Simulation summary

Q: What does the study of doping limits (r2SCAN, against HSE06's band edges) give for orthorhombic Li₂GeSe₃ [Cmc2₁]?
A: The p-type doping limit above the valence-band top is 0.39 eV, the n-type doping limit below the conduction-band bottom is 0.49 eV and the lower doping limit is 0.39 eV.